DFT results

Sr2MnTiO5 [Ima2] by r²SCAN+U, with HSE06's ε∞ → static dielectric constant 37.6
LaO(O2) [Cmcm] by r²SCAN, with PBEsol's ε∞ → static dielectric constant 22.3